Computed values

[r²SCAN on HSE06 geometries] rock-salt magnesium oxide, Ni(Mg) defect, charge 0, spin 1, about Oh symmetry: integrated spin density summed over all Mg sites = 0.01 electrons, integrated spin density summed over all Ni sites = 1.66 electrons, integrated spin density summed over all O sites = 0.33 electrons